A two-dimensional (2D) nanosheet of LaYGeI2 was studied in PBE, where its harmonic mean of the directional hole effective masses equals 0.498 mₑ.